Simulation summary

1. amorphous In-Ga-Zn oxide (In:Ga:Zn = 3:1:2), O atom (bonded to 2 In and 2 Zn; 2.82 Å from the defect) at an O vacancy holding one H (charge -1; as H on metal; the missing O was bonded to 3 In; nearest metals In at 1.9 Å, In at 2.2 Å, In at 2.2 Å, Zn at 3.5 Å and Zn at 3.5 Å): LAK on r2SCAN geometries (remark: such values missed their lab check; a learned potential made the glass; it may ionize in a larger cell; metals trap two of the electrons, and in HSE06 such forms are almost never as stable as charge +1; includes a lasting rearrangement of the glass) quadrupole coupling C_Q of ¹⁷O 1.67 MHz
2. hafnium zirconate [Pc], complex formed by a substitutional N impurity at the O site and a substitutional C impurity at the O site, polar orthorhombic phase, Hf and Zr in alternate (001) planes, charge 0, spin 1/2, on the O site with 2 Hf and 2 Zr at a mean 2.19 Å and the O site with 2 Hf and 2 Zr at a mean 2.19 Å, about C1 symmetry, nucleus: N with 1 C at 1.43 Å, 2 Zr at 2.15 to 2.17 Å and 2 Hf at 2.41 to 2.56 Å, part of the defect, 1.43 Å from the atom with the most spin: DFT-HSE06 isotropic ¹⁴N hyperfine coupling a 3.13 MHz, axial ¹⁴N hyperfine coupling b (A∥ = a + 2b) 7.98 MHz, net spin on the atom (in its Voronoi cell) 0.163 electrons, net s spin on the atom (in its PAW sphere) 0.003 electrons, net p spin on the atom (in its PAW sphere) 0.092 electrons